{"compound": "MgCuAgI4", "space_group": "I-4", "method": "PET-MAD-S 1.6 (machine-learned potential)", "shear modulus (Hill average) [GPa]": 7.17, "Young's modulus (Hill average) [GPa]": 18.80, "highest zone-centre vibration of the computed cell [cm⁻¹]": 253.0, "energy of mixing from MgCu2I4 and MgAg2I4 in the I-42m structure [meV/atom]": 1.171, "Poisson's ratio (Hill average)": 0.310, "longitudinal speed of sound in a polycrystal [km/s]": 2.342}